First-principles data

1. BrHOSr (P3m1): r²SCAN+D4 volume 19.2 Å³ per atom
2. AlN2Sc (R3m): HSE06 computed smallest direct gap 3.943 eV
3. N2OTi2 (I4/mmm): HSE06 formation energy -2.11 eV per atom
4. GeO4Zr (I4_1/a), -0.75% biaxial strain parallel to (001): r²SCAN energy relative to the unstrained cell 1.786 meV/atom, mean in-plane stress, positive in tension -3.665 GPa
5. Cu2NiO4Zr (P2/m): r²SCAN computed band gap 1.68 eV
6. NbFe4Au (F-43m), on the lattice of ZrFe4Au: HSE06 computed band gap 0.00 eV
7. S2Sb2SnTe2 (R3m): rVV10 volume 29.5 Å³ per atom
8. F6MoV (R-3), +2.25% [11-20] uniaxial strain, lateral dimensions fixed: r²SCAN largest spin moment on one atom 1.920 μB, energy relative to the unstrained cell 1.218 meV/atom, uniaxial stress, positive in tension 1.304 GPa